Simulation summary

Fe2IrZn (Cmmm), spins parallel by HSE06 → calculated bandgap 0.00 eV
HfZr2N2 (Immm) by HSE06 → formation energy per atom -1.51 eV/atom
ZrMo3S8 (Imm2), +2% biaxial strain in the (010) plane, other dimensions held by rev-vdW-DF2 (remark: doubtful: the average over energy may be far from the value at the Fermi level itself, and can even change the other way) → density of states within about 0.4 eV of the Fermi energy 0.323 states/eV per atom
WAs4 (C2/c) by r²SCAN → density of states within about 0.2 eV of the Fermi energy 0.193 states/eV per atom